Calculated properties

Q: What does optB86b-vdW give for rhombohedral potassium niobium oxide (space group R3m)?
A: The calculated band gap Eg is 2.05 eV.

Q: What does DFT-PBEsol give for SrPdAuSi₂ (space group F222)?
A: The volume per atom is 18.7 A^3/atom.

Q: What does SOGGA give for CdHg5S4Te2 (space group P3m1) (+3% uniaxial strain along [11-20])?
A: The volume per atom is 28.0 A^3/atom.

Q: What does DFT-PBEsol give for BaIn₂TeSe₃ (space group C2)?
A: The one-third of the trace of the high-frequency dielectric tensor is 7.455 and the direction-averaged n(0) is 2.730.

Task: estimate the GW (G0W0@r²SCAN) result for NaAlS₂ (space group R3̄m).
Answer: calculated band gap Eg 4.19 eV

Q: What does DFT-r2SCAN give for ScAuS2 (space group P3m1)?
A: The E_f is -1.26 eV per atom.

Task: estimate the PET-OMAD-S (machine-learned potential) result for In₃Ga₂AlP₆ (space group C222) (remark: without LO-TO splitting).
Answer: highest phonon wavenumber at q = 0 (without LO–TO splitting) 408 cm-1

Task: estimate the DFT-PBEsol result for Na2GeN2 (space group I4/mmm) (remark: doubtful).
Answer: one-third of the trace of the high-frequency dielectric tensor 4.319 and direction-averaged n(0) 2.078

Q: What does SevenNet-l3i5 (machine-learned potential) give for W₄Cr (space group I4/m)?
A: The volume per atom is 15.4 A^3/atom.

Task: estimate the DFT-PBEsol result for Ba₂AlSbO₆ (space group Fm3̄m).
Answer: ν_VRH 0.236, polycrystalline longitudinal sound velocity 6.578 km s⁻¹, vt (polycrystal) 3.865 km s⁻¹ and Debye temperature derived from elastic moduli 549.0 K

Q: What does WC give for Hf₄PtZn (space group Cmmm)?
A: The density of states within about 0.2 eV of the Fermi energy is 0.626 states/eV per atom.

Q: What does DFT-PBEsol give for BaMgS2 (space group Pmmn)?
A: The bulk modulus K is 53 GPa.

Task: estimate the r²SCAN+D3(BJ) result for Ba₂SrLu₄O₉ (space group R3).
Answer: one-third of the trace of the high-frequency dielectric tensor 3.936, direction-averaged n(0) 1.984 and Δn (ne − no) 0.023

Task: estimate the DFT-r2SCAN result for Cr₂Mn₃Al (space group P4/mmm) (biaxially strained by +3% in the (001) plane, cell otherwise fixed) (remark: without LO-TO splitting).
Answer: highest phonon wavenumber at q = 0 (without LO–TO splitting) 370 cm-1

Task: estimate the DFT-PBEsol result for aluminium arsenate (space group I4̄).
Answer: C33 46.13 GPa, C44 16.04 GPa, ν_VRH 0.179, polycrystalline longitudinal sound velocity 4.034 km s⁻¹, vt (polycrystal) 2.522 km s⁻¹ and Debye temperature derived from elastic moduli 324.7 K

Task: estimate the r²SCAN+rVV10 result for Li₅HF₄ (space group R3̄m).
Answer: conduction-band effective mass 0.72 m_0

Q: What does DFT-r2SCAN give for Mn2STe (space group Pmn21) (at 1.5 GPa)?
A: The lattice parameter a is 4.212 Å, the b lattice parameter is 8.537 Å, the c lattice constant is 5.829 Å, the D_calc is 4.271 g/cc, the mean nearest-neighbor separation is 2.499 Å and the average distance from the Mn site to its 4 nearest neighbors is 2.584 Å.

Q: What does r²SCAN+D3(BJ) give for Zr₃TiC (space group Pm3̄m)?
A: The volume per atom is 18.8 A^3/atom.

Task: estimate the DFT-PBEsol result for 2H-cuprous aluminate (ε_biax = +1.6% in the (101̄0) plane).
Answer: strain energy per atom 6.733 meV atom⁻¹ and avg. in-plane stress (+ = tension) 7.252 GPa

Q: What does PET-OMAD-S (machine-learned potential) give for GaAl2P2N (space group Imm2)?
A: The volume per atom is 16.7 A^3/atom.

Q: What does vdW-DF-cx give for YPtAg (space group Cmcm)?
A: The density of states within about 0.2 eV of the Fermi energy is 0.416 states/eV per atom.

Q: What does DFT-HSE06 give for Mo₄Si₂CN (space group P3̄m1)?
A: The density of states within about 0.2 eV of the Fermi energy is 0.560 states/eV per atom.

Q: What does PET-MAD-S 1.6+D3(BJ) (machine-learned potential) give for BSiPN4 (space group R3) (remark: without LO-TO splitting)?
A: The highest phonon wavenumber at q = 0 (without LO–TO splitting) is 1397 cm-1.

Task: estimate the DFT-r2SCAN result for TaCdI₄ (space group C2/m) (remark: doubtful: it includes the strain energy of another functional's geometry).
Answer: E_f -0.45 eV per atom